InAgPt6 in P4/mmm, neutral antisite platinum on the indium sublattice (PtIn), 32-atom supercell, referenced to the pure elements
functional: r²SCAN
defect formation enthalpy ΔHf: 1.58 eV

NaAlPb2O6 in R3, Li substituting for Na, 1 in 4
functional: HSE06
calculated widest band gap in the vicinity of the Fermi level: 1.801 eV
calculated energy gap between occupied and unoccupied states: 1.801 eV

Zr12C6AsP2Se3 in P-62m
functional: SevenNet-0 (machine-learned potential)
Voigt–Reuss–Hill shear modulus: 75.78 GPa
VRH-averaged elastic modulus E: 195.3 GPa
maximum phonon frequency at Γ (simulation cell): 429.2 cm^-1
mixing energy relative to Zr4C2PSe and Zr4C2AsSe in the P-6m2 structure: 2.526 meV atom⁻¹
Poisson's ratio (Voigt–Reuss–Hill average): 0.288
vL (polycrystal): 6.271 km s⁻¹

antiperovskite InTi3N
functional: PBEsol+DMFT
highest long-lived on-site d-electron moment in the paramagnetic (PM) phase: 0.276 μ_B
maximum equal-time d-shell moment: 1.615 μ_B

Ca2La2Ag8Si7Ge in Cm, middle pair
functional: PBEsol
density of states N(E) averaged over approximately EF ± 0.4 eV: 0.277 states/eV per atom
pair interaction energy E_int (negative values indicate attraction): 0.002 eV

NbMo2VO8 in Cmmm, neutral missing oxygen atom (Va(O)) (next to 1 Mo, 1 Nb and 1 V), 24-atom supercell, referenced to the pure elements
functional: PBEsol
remark: not the ground state; doubtful
defect formation enthalpy ΔHf: 5.49 eV

(110)-oriented SnMn2Sr2O8 surface in C2/m, t_film = 5.2 Å
functional: r²SCAN+rVV10
IP: 4.62 eV

MoTa3Si2C6 in P3m1, neutral antisite silicon on the molybdenum sublattice (SiMo), 48-atom supercell, referenced to the pure elements
functional: SevenNet-0 (machine-learned potential)
defect formation enthalpy ΔHf: -0.35 eV

In3Al2P5 in C2/m
functional: PBEsol
K0: 92 GPa

(100)-oriented Pt3Co surface in I4/mmm, t_film = 5.7 Å
functional: BEEF-vdW
remark: doubtful: it includes the strain energy of another functional's geometry
surface energy per unit area: 1.95 J/m^2

ordered Mg0.75Cd1.25Si in P-43m
functional: WC
remark: doubtful: it includes the strain energy of another functional's geometry
mixing energy relative to Mg2Si and Cd2Si in the Fm-3m structure: -26.13 meV atom⁻¹

InZnPd2 in P4/mmm
functional: LDA
density of states N(E) averaged over approximately EF ± 0.4 eV: 0.385 states/eV per atom

ZnTe in P6_422, cobalt-for-zinc substitution (CoZn), 1 out of 12
functional: PBEsol+SOC
remark: doubtful: the moment doesn't fit the electron count, so bands are partly filled on this k-mesh
total spin magnetic moment of the cell: 2.873 μ_B
maximum site-projected spin moment: 2.051 μ_B
magnitude of the largest atomic orbital magnetic moment: 0.214 μ_B

ZnBeGe2As4 in I-4
functional: LDA
remark: doubtful: it includes the strain energy of another functional's geometry
formation enthalpy: -0.13 eV atom⁻¹

Ca2PtP in Amm2, (010) surface, 4.3 Å film
functional: LDA
remark: doubtful: it includes the strain energy of another functional's geometry
surface energy per unit area: 1.06 J/m^2

Bi3Te4, two-dimensional (2D) nanosheet
functional: r²SCAN+D4
work function Φ: 4.36 eV